Calculated properties

Task: estimate the r2SCAN+U+rVV10 result for triclinic CsMnSn2Cl8 [P-1].
Answer: effective mass of electrons 8.90 mₑ

Task: estimate the r²SCAN result for orthorhombic La2Zr2O7 [Cmc21].
Answer: effective mass of electrons 1.60 mₑ

Task: estimate the r²SCAN result for rhombohedral LaAg3F12 [R-3c].
Answer: effective mass of electrons 28.00 mₑ

Q: What does r2SCAN+rVV10 give for monoclinic TcBr2 [C2/m]?
A: The effective mass of electrons is 0.73 mₑ.

Q: What does r2SCAN+rVV10 give for monoclinic VOF3 [P21/c]?
A: The effective mass of electrons is 36.00 mₑ.

Task: estimate the r2SCAN+rVV10 result for orthorhombic K2LiCdCl5 [Cmc21].
Answer: effective mass of electrons 0.53 mₑ

Q: What does r2SCAN+rVV10 give for monoclinic K2Cu2USe4 [C2/m]?
A: The effective mass of electrons is 11.00 mₑ.

Q: What does r²SCAN give for Tb2Cu(SO4)2(OH)4 [P21/c]?
A: The effective mass of electrons is 8.80 mₑ.

Q: What does r2SCAN+rVV10 give for hexagonal ordered Rb2.5K0.5Bi [P-6m2]?
A: The effective mass of electrons is 0.12 mₑ.

Q: What does r²SCAN give for tetragonal MgGaAlS4 [I-4]?
A: The effective mass of electrons is 0.36 mₑ.

Task: estimate the r2SCAN+rVV10 result for monoclinic C8H4N4S2 [P21/c].
Answer: effective mass of electrons 2.00 mₑ

Task: estimate the r2SCAN+U result for rhombohedral La3Mn2Sb3O14 [R-3m].
Answer: effective mass of electrons 0.44 mₑ

Q: What does r2SCAN+U+rVV10 give for monoclinic MnHCl4 [C2/c]?
A: The effective mass of electrons is 2.90 mₑ.

Q: What does r2SCAN+rVV10 give for rhombohedral SmSI [R-3m]?
A: The effective mass of electrons is 1.50 mₑ.

Q: What does r²SCAN give for monoclinic Li2Sr2PuN4 [C2/m]?
A: The effective mass of electrons is 1.20 mₑ.

Task: estimate the r2SCAN+rVV10 result for monoclinic MgGa2Br4 [C2/m].
Answer: effective mass of electrons 1.00 mₑ

Q: What does r2SCAN+rVV10 give for monoclinic Cs2HfCl4F2 [C2/m]?
A: The effective mass of electrons is 2.60 mₑ.

Q: What does r2SCAN+U give for tetragonal Ac4NiAl3O12 [I4/mmm]?
A: The effective mass of electrons is 6.30 mₑ.

Task: estimate the r2SCAN+rVV10 result for orthorhombic AgGaP2S6 [Pbca].
Answer: effective mass of electrons 0.63 mₑ

Task: estimate the r2SCAN+rVV10 result for rhombohedral Na3NpPu3S8 [R-3m].
Answer: effective mass of electrons 4.10 mₑ

Q: What does r2SCAN+rVV10 give for rhombohedral Rb6CaBr8 [R-3]?
A: The effective mass of electrons is 0.40 mₑ.

Task: estimate the r2SCAN+rVV10 result for K4LaNp3S8 [R-3m].
Answer: effective mass of electrons 0.54 mₑ

Q: What does r²SCAN give for orthorhombic GaNb2F11 [Ibam]?
A: The effective mass of electrons is 4.00 mₑ.

Q: What does r2SCAN+rVV10 give for rhombohedral Cs2Re2S5 [R-3c]?
A: The effective mass of electrons is 2.80 mₑ.